First-principles data

Formula & Symmetry & System & Method & Remark & Result \\
\hline
ordered In₀.₈₇₅Ga₀.₁₂₅As & #6 & biaxially strained by -1.5% in the (001) plane & DFT (PBE) & - & E_strained − E_unstrained 4.429 meV atom⁻¹; direction-averaged in-plane stress σ_ip (positive for tension) -1.669 GPa \\
In3GaSe3S & P3m1 & +2.4% biaxial strain in the (0001) plane, other dimensions held & PET-OMAD-S+D3(BJ) (machine-learned potential) & - & E_strained − E_unstrained 8.992 meV atom⁻¹; direction-averaged in-plane stress σ_ip (positive for tension) 2.219 GPa \\
PtNi3Cu2Al4 & P3m1 & +1% biaxial strain in the (10-10) plane & EAM (force field) & - & E_strained − E_unstrained 0.711 meV atom⁻¹; direction-averaged in-plane stress σ_ip (positive for tension) 0.768 GPa \\
S₂Se₂SnTi & - & atomically thin sheet, strained -1% along both in-plane axes & SevenNet-l3i5 (machine-learned potential) & - & E_strained − E_unstrained 1.745 meV atom⁻¹; average in-plane stress σ_2D (+ tensile, − compressive) -0.735 N/m \\
ZrTi3Si4 & Cc & +1.5% biaxial strain in the (001) plane & PET-MAD-S 1.6 (machine-learned potential) & - & E_strained − E_unstrained 6.261 meV atom⁻¹; direction-averaged in-plane stress σ_ip (positive for tension) 4.184 GPa \\
eta-AuSn4 & Ccce & -2.25% biaxial strain in the (001) plane & DFT (PBE) & doubtful & E_strained − E_unstrained 6.355 meV atom⁻¹ \\
Cl₆Mg₂Zn & #12 & (001) in-plane biaxial strain of +2%, no out-of-plane cell relaxation & MACE-MPA-0+D3(BJ) (machine-learned potential) & - & E_strained − E_unstrained 5.404 meV atom⁻¹; direction-averaged in-plane stress σ_ip (positive for tension) 1.907 GPa \\
Ba₂BiO₆Ta & #25 & biaxially strained by +1.5% in the (001) plane & PET-OMAD-S (machine-learned potential) & - & E_strained − E_unstrained 1.722 meV atom⁻¹; direction-averaged in-plane stress σ_ip (positive for tension) 0.922 GPa \\